{"formula": "the gas-phase reaction Al(dmap)Cl2 → AlCl2 + dmap", "case": "dmap: 1-dimethylamino-2-propoxide", "xc": "ωB97M(2)//PBE0-D3(BJ)", "remark": "not checked against measurements", "reaction enthalpy at 298 K [kJ/mol]": 607.6}
{"formula": "a-In–Ga–Zn–O with cation ratio In:Ga:Zn = 1:3:6", "case": "O atom (bonded to 1 Ga and 1 Zn; to 1 Ga and 2 Zn without the defect; 1.53 Å from the defect) at interstitial H (charge +1; as a hydroxyl; nearest metals Zn at 2.5 Å, Zn at 2.7 Å, In at 2.7 Å, Zn at 2.7 Å and Ga at 2.8 Å)", "xc": "r2SCAN meta-GGA", "remark": "such values missed their lab check; a learned potential made the glass; includes a lasting rearrangement of the glass; the sign means little, as η is near 1", "¹⁷O quadrupole coupling constant (C_Q) [MHz]": 4.14, "asymmetry parameter η of the electric field gradient tensor": 0.94}
{"formula": "H2S on hydroxylated bixbyite Y2O3(111) with 3.1 bridging OH per nm²", "case": "coverage 0.52 per nm², intact", "xc": "RPA@PBEsol//r²SCAN+rVV10", "remark": "not checked against measurements; at best metastable, as a reacted form is lower in r2SCAN+rVV10", "adsorbate binding energy Eb (more negative = stronger binding) [eV]": -0.43}
{"formula": "rutile-type TiO2 incorporating 3 Ga on the Ti sublattice and 1 Ga in the interstices per 16 formula units", "case": "lowest arrangement found, stress-free, space group P1", "xc": "r²SCAN+rVV10", "remark": "not checked against measurements; the rutile cell can't hold a distortion that may lower it", "normalized projection of the VBM onto O atoms": 0.98, "normalised weight w_Ti at the conduction band edge": 0.91, "normalised weight w_O at the conduction band edge": 0.06}